Calculated properties

Sc$_{2}$O$_{2}$Se (space group #164) by DFT-r2SCAN => magnetization M 0.00 μB/atom
VY$_{3}$O$_{6}$ (space group #36) by DFT-r2SCAN (remark: the magnetic order is undecided) => maximum on-site magnetic moment 1.42 Bohr magnetons, volume magnetization μ$_{0M}$ 0.17 T, energy gain of the FM state over the most stable alternative spin configuration 0.0 meV per magnetic atom
BaBiO$_{4}$B (space group #62) by r2SCAN+rVV10 => shear modulus G 33 GPa, Young modulus 84 GPa
Sn$_{3}$AuBa (space group #107) by DFT-r2SCAN => formation energy -0.56 eV per atom